formula, symmetry, case, method, remark, result
α-quartz silicon dioxide, No. 154, "complex formed by H at an interstitial site and a native O interstitial, charge 0, spin 1/2, about C1 symmetry, nucleus: Si with 5 O at 1.63 to 1.95 Å, 1.95 Å from the atom with the most spin", HSE, the isotropic part lacks core polarization, isotropic hyperfine interaction with the ²⁹Si nucleus 23.6 MHz; ²⁹Si dipolar hyperfine coupling T (A∥ = a_iso + 2T) -0.76 MHz
monoclinic hafnia, -, "complex formed by F at an interstitial site and H at an interstitial site, total magnetic moment 1 μB for q = -1 and 0 μB for q = -2, metastable configuration at q = -2", HISS, "one charge is never the lowest (negative U); a lower electronic state was found; the pair isn't bound at some charges; one charge would lose its carrier to a band; such barriers missed their lab check, and real ones can be far lower", "electron capture barrier E_b (classical, CCD, initial charge state q = -1) 0.20 eV; Marcus barrier for conduction-band electron capture by the -1 charge state 0.20 eV"